DFT results

Q: What does transition-state theory on PBEsol with r2SCAN+rVV10's prefactor give for an isolated Mo adatom on Cu(111) whose top layer contains Pd at a fraction of 1/4 (remark: not checked against measurements; the added element's arrangement is assumed)?
A: The hopping rate per path in the easiest direction at 25 °C is 7.9e+09 s⁻¹ and the hopping rate per path in the easiest direction at 100 °C is 2.1e+10 s⁻¹.